DFT results

1. SrPd₂Bi₂ in #2, substitutional Sb impurity at the Bi site (Sb_{Bi}) (5-fold site), 1/12 substitution: DFT-r2SCAN electronic DOS in a window of about ±0.4 eV centered on the Fermi energy 0.446 states/eV per atom
2. Co₄AgAl₅ in #123, substitutional Cu impurity at the Ag site (Cu_{Ag}), 1/4 substitution: DFT-PBEsol electronic DOS in a window of about ±0.4 eV centered on the Fermi energy 0.469 states/eV per atom, spin polarization P close to the Fermi level 3.61 %, highest spin moment of any atom 0.145 Bohr magnetons
3. Ti₂Rh₃Cu in #164: DFT-HSE06 electronic DOS in a window of about ±0.4 eV centered on the Fermi energy 0.219 states/eV per atom
4. Y₈GeAs₄S₃ in #166: DFT (LDA) electronic DOS in a window of about ±0.4 eV centered on the Fermi energy 0.243 states/eV per atom
5. Zr₃GaO in #63, neutral Zr-site vacancy (V_{Zr}) (14-fold site), supercell of 30 atoms: BEEF-vdW electronic DOS in a window of about ±0.4 eV centered on the Fermi energy 0.594 states/eV per atom
6. Co₂₁Ga₂B₆ in #225: optB88-vdW electronic DOS in a window of about ±0.4 eV centered on the Fermi energy 1.222 states/eV per atom, spin polarization P close to the Fermi level -33.41 %, highest spin moment of any atom 1.382 Bohr magnetons
7. MgTiPt₆ in #123, neutral Ti-site vacancy (V_{Ti}), supercell of 32 atoms: DFT-HSE06 electronic DOS in a window of about ±0.4 eV centered on the Fermi energy 0.590 states/eV per atom
8. PtAu₃ in #47, neutral Au-site vacancy (V_{Au}) (next to 10 Au and 2 Pt), supercell of 32 atoms: DFT-HSE06 electronic DOS in a window of about ±0.4 eV centered on the Fermi energy 0.303 states/eV per atom